Computed values

Compound	System	Method	Remark	Quadrupole coupling C_Q of ¹¹⁵In [MHz]
amorphous InGaZnO4 quenched at 270 K/ps	In atom (bonded to 5 O; to 6 O without the defect; 2.37 Å from the defect) at an O vacancy (charge +2; the missing O was bonded to 2 In and 2 Zn; nearest metals In at 2.4 Å, Zn at 2.4 Å, In at 2.4 Å, Zn at 2.5 Å and Zn at 3.2 Å)	LAK on r²SCAN geometries	such values missed their lab check, which had only other elements; a learned potential made the glass; the sign means little, as η is near 1	187